Calculated properties

According to HSE06 hybrid DFT, substitutional Ca on the Pb site in tetragonal lead(II) titanate (space group No. 99) has a r_min(Ca–O), charge state q = 0 of 2.39 Å and a Ca off-site displacement, q = 0 of 0.11 Å.
According to HSE06 hybrid DFT, substitutional Ca on the Ti site in rhombohedral Pb₂ZrTiO₆ (lead zirconate titanate 50/50) (space group No. 160) (remark: this charge state isn't settled) has a r_min(Ca–O), charge state q = +2 of 2.17 Å, a Ca off-site displacement, q = +2 of 0.09 Å, a r_min(Ca–O), charge state q = -2 of 2.18 Å and a Ca off-site displacement, q = -2 of 0.02 Å.